At the PBEsol ΔSCF on r²SCAN+rVV10 geometries level, an N atom (in C6H18N3Sn; bonded to 2 C and Sn; accepting an H bond from O) of the adsorbed product of the step O-H* + Sn(NMe2)4 → O-Sn(NMe2)3* + HNMe2 on hydroxylated monoclinic (-111) HfO2 with surface densities of 2.3 × 10¹⁴ cm⁻² terminal OH, 2.3 × 10¹⁴ cm⁻² bridging OH and 2.3 × 10¹⁴ cm⁻² H2O (at a coverage of 0.76/nm²) (remark: its lab check passed, but had no case like this; the product may have lower forms) shows a core-level N 1s binding energy (from the vacuum level of the adsorbate-free surface, calibrated to one measured line) of 402.73 eV. According to HSE06 ΔSCF on r²SCAN+rVV10 geometries, an N atom (in a molecule with no bond to the surface; bonded to N and C) of intact adsorbed benzotriazole on β-Si3N4(0001) with 6.0 NH2 and 6.0 NH per nm² (coverage 0.67 per nm²) (remark: its lab check passed, but had no case like this; less sure, as electrons probably drifted into a level that the hole pulls down) has a core-level N 1s binding energy (from the vacuum level of the adsorbate-free surface, calibrated to one measured line) of 403.63 eV and a core-level N 1s binding-energy shift (relative to the substrate's own line) of 3.20 eV. According to RPBE ΔSCF on r²SCAN+rVV10 geometries, an N atom (bonded to 2 C and Si, and to Cu of the surface) of intact adsorbed SiH2(NMe2)2 on uncovered (111) face of copper (at a coverage of 1.14/nm²) (remark: its lab check passed, but had no case like this) has a core-level N 1s binding energy (from the Fermi level, calibrated to one measured line) of 398.94 eV.